[AM05] barium manganese arsenide in No. 139, AFM, alternating (110) planes (remark: doubtful: it includes the strain energy of another functional's geometry): E − EFM (FM-initialized reference) = -27.97 meV per Mn atom
[r²SCAN] W2Mn3Si in P63/mmc, no spin (remark: doubtful: it includes the strain energy of another functional's geometry): E − EFM (FM-initialized reference) = 322.0 meV per Mn atom
[GGA-PBEsol] kagome LuMn6Sn6, non-spin-polarized (remark: doubtful: it includes the strain energy of another functional's geometry): E − EFM (FM-initialized reference) = 448.1 meV per Mn atom
[PBE+U] Y2Mn2S7 in No. 227, non-spin-polarized: E − EFM (FM-initialized reference) = 3021 meV per Mn atom
[GGA-PBE] CdMnSeTe in No. 160, AFM, alternating (10-10) planes (remark: doubtful: it includes the strain energy of another functional's geometry): E − EFM (FM-initialized reference) = -38.10 meV per Mn atom
[revTPSS] MnC2O6 in P21/c, no spin (remark: doubtful: it includes the strain energy of another functional's geometry): E − EFM (FM-initialized reference) = 1868 meV per Mn atom
[GGA-PBE] Mn3ZnC in No. 221, non-spin-polarized (remark: doubtful: it includes the strain energy of another functional's geometry): E − EFM (FM-initialized reference) = 219.3 meV per Mn atom
[GGA-PBE] LiAgMn2O4 in No. 10, non-spin-polarized (remark: doubtful): E − EFM (FM-initialized reference) = 1177 meV per Mn atom
[LAK] Mn3S2Se in I-4m2, no spin (remark: doubtful: it includes the strain energy of another functional's geometry): E − EFM (FM-initialized reference) = 2595 meV per Mn atom
[vdW-DF] Mn6GaSn in P-6m2, no spin (remark: doubtful: it includes the strain energy of another functional's geometry): E − EFM (FM-initialized reference) = 205.7 meV per Mn atom
[GGA-PBE] Mn3PtTe4 in No. 12, non-spin-polarized (remark: doubtful: it includes the strain energy of another functional's geometry): E − EFM (FM-initialized reference) = 545.4 meV per Mn atom
[LDA (VWN)] Mn2OS in R-3m, no spin (remark: doubtful: it includes the strain energy of another functional's geometry): E − EFM (FM-initialized reference) = 154.8 meV per Mn atom
[r²SCAN] FeB-type manganese monoboride, non-spin-polarized (remark: doubtful: it includes the strain energy of another functional's geometry): E − EFM (FM-initialized reference) = 566.0 meV per Mn atom
[LDA] LiMn2Te4 in No. 227, non-spin-polarized (remark: doubtful: it includes the strain energy of another functional's geometry): E − EFM (FM-initialized reference) = 389.0 meV per Mn atom
[MS2] HfMn6Sn6 in No. 191, AFM, alternating (10-11) planes (remark: doubtful: it includes the strain energy of another functional's geometry): E − EFM (FM-initialized reference) = 167.6 meV per Mn atom
[LDA] ScMn2AlC in No. 123, AFM, alternating (001) planes (remark: doubtful: it includes the strain energy of another functional's geometry): E − EFM (FM-initialized reference) = -15.66 meV per Mn atom